Computed values

Formula & Symmetry & Functional & Result \\
\hline
La2Ni4SbP3 & P-4m2 & r2SCAN meta-GGA & resistivity times mean free path along worst axis 38.0 ×10⁻¹⁶ Ω m² \\
tetragonal Rh-V-In compound Rh$_2$VIn & P4/mmm, No. 123 & r2SCAN meta-GGA & resistivity times mean free path along worst axis 24.1 ×10⁻¹⁶ Ω m² \\
monoclinic Sr$_6$RhAu$_2$N (strontium rhodium gold nitride) & P2$_1$/c, No. 14 & r2SCAN meta-GGA & resistivity times mean free path along worst axis 54.9 ×10⁻¹⁶ Ω m² \\
monoclinic Bi5 S2 Se5 & C2/m, No. 12 & r²SCAN+rVV10 & resistivity times mean free path along worst axis 128 ×10⁻¹⁶ Ω m² \\
ScAu8Ga2 & C2/m & r2SCAN meta-GGA & resistivity times mean free path along worst axis 35.2 ×10⁻¹⁶ Ω m² \\
tetragonal CaAu$_3$Ge (calcium gold germanide) & P4/nmm, No. 129 & r2SCAN meta-GGA & resistivity times mean free path along worst axis 16.9 ×10⁻¹⁶ Ω m² \\
monoclinic B1 H1 O3 Yb1 & P2$_1$/c, No. 14 & r2SCAN meta-GGA & resistivity times mean free path along worst axis 523 ×10⁻¹⁶ Ω m² \\
tetragonal Hf-Ta-Ru compound Hf$_5$TaRu$_4$ & P4/mmm, No. 123 & r2SCAN meta-GGA & resistivity times mean free path along worst axis 40.9 ×10⁻¹⁶ Ω m² \\
tetragonal Nb-Rh-Pd compound Nb$_3$Rh$_2$Pd & P4/mmm, No. 123 & r2SCAN meta-GGA & resistivity times mean free path along worst axis 10.8 ×10⁻¹⁶ Ω m² \\
triclinic La-Mg compound La$_{13}$Mg$_2$ & P$\bar{1}$, No. 2 & r2SCAN meta-GGA & resistivity times mean free path along worst axis 31.1 ×10⁻¹⁶ Ω m² \\
tetragonal Sr-Mg-Zn compound Sr$_2$MgZn$_7$ & P$\bar{4}$m2, No. 115 & r2SCAN meta-GGA & resistivity times mean free path along worst axis 17.7 ×10⁻¹⁶ Ω m² \\
tetragonal Sc-Mn-Al compound Sc$_2$MnAl & P4/mmm, No. 123 & r2SCAN meta-GGA & resistivity times mean free path along worst axis 22.2 ×10⁻¹⁶ Ω m²; spin polarisation of current 22 % \\